Simulation summary

According to LDA, Zr on nitride planes Al·Al·Al·Al·Al·Al·Ga·Al·Al·Al·Al·Ga·Ga·Ga on GaN at +0.5% strain, In in channel plane 2 (remark: planes in order from the GaN) has a mean barrier height of 1.42 eV, a least buckling of a nitride plane of 0.53 Å, a depth of the electron gas of 3.38 Å and a subband splitting of 0.821 eV.